Calculated properties

Ga<sub>2</sub>O<sub>3</sub> in the amorphous state, O atom (neighbours Ga at 1.76 Å (which has 4 O), Ga at 1.78 Å (4 O)), quenched structure 5, no defects, broadening of 1 eV, energy axis shifted so the ZnO peak matches experiment
functional: LAK with a full core hole on r2SCAN geometries
remark: not checked against measurements; a learned potential made the glass
cross section at the 1st of 2 maxima in the O K-edge NEXAFS spectrum: 0.97 Mb
O K-edge XANES peak height (absolute cross section, 2nd of 2 peaks): 0.48 Mb